First-principles data

G0W0 with the Bethe-Salpeter equation (from r2SCAN) run on Mg2CoH5 (space group P4/nmm) finished: energy of the lowest-lying direct excitonic state at the G₀W₀+BSE level = 2.13 eV, computed exciton binding energy included in the optical gap = 0.17 eV
r2SCAN run on AgCdCl6Cs2 (space group I4/mmm) finished: ρ = 3.98 g/cm3, cohesion energy = 2.85 eV atom⁻¹